Calculated properties

tantalum nitride TaN (I4₁md), -1.5% (110) biaxial strain, out-of-plane dimension fixed
functional: PBEsol0
calculated direct gap E_g,dir: 1.874 eV